Computed values

Within DFT (PBEsol), YCr₂O₆ [P3̄1m, #162] is found to have a net magnetic moment of 0.33 μB per atom.